Simulation summary

At the DFT-HSE06 level, the lithium copper neptunium oxide LiCuNpO4 in Imma shows a calculated smallest direct gap of 0.90 eV. According to DFT-r2SCAN, Ir-193 Mossbauer data on Ti5Ir3 intermetallic in P4/mmm has a mean isomer shift δ with respect to metallic iridium of 1.37 mm/s. According to DFT-r2SCAN, the lanthanum hafnium rhodium arsenide La2HfRh3As4 in P-4m2 has a reflectance at 450 nm of 45 %, a reflectance at 550 nm of 43 %, a reflectance at 633 nm of 45 % and a reflectance at 650 nm of 46 %. At the DFT-r2SCAN level, the chromium silicide Cr3Si in Pm-3n shows a colour parameter L* of 83, an a* value of 0.00, a colour coordinate b* of 0.00 and a CIELAB chroma C* of 0.00.